r²SCAN+rVV10 predicts that a 6-layer stack of BN in Ab Bc Ca Ab Ca Bc stacking (site order: bottom to top, uppercase = anion) (remark: not checked against measurements) has a mean electrostatic potential at layer 5's atoms minus layer 4's (from the bottom) of -122.5 mV, an electron transfer upward from layer 4 to layer 5 of 3.24 ×10¹² cm⁻², a mean electrostatic potential at layer 6's atoms minus layer 5's (from the bottom) of -143.2 mV and an electron transfer upward from layer 5 to layer 6 of 3.27 ×10¹² cm⁻².